Crystal; Symmetry; Functional; Ba-projected ⟨ω_ph⟩ [cm-1]; Zn-projected ⟨ω_ph⟩ [cm-1]; P-projected ⟨ω_ph⟩ [cm-1]
Ba2P2Zn; Ibam, no. 72; r²SCAN+rVV10; 83; 143; 207